According to EAM (force field), Ti4CuAl (space group P4/mmm) has a lowest optical phonon at the zone centre (negative if imaginary) of 98.36 cm⁻¹. According to DFT-r2SCAN, Au5PtCoFe (space group Pmm2) has a density of states within about 0.2 eV of the Fermi level of 0.512 states/eV per atom, a spin polarisation near the Fermi level of -53.36 %, a shear modulus (Hill average) of 28.64 GPa, a Young's modulus (Hill average) of 81.20 GPa, a largest spin moment on one atom of 3.344 μB and a Poisson's ratio (Hill average) of 0.417.